Simulation summary

| Formula | Symmetry | Functional | B0 [GPa] |
|---|---|---|---|
| MgAl3B8 (magnesium aluminum boride) | P6/mmm | r2SCAN | 188 |
| Pd3SnO8 (palladium tin oxide) | P21/c | r2SCAN | 198 |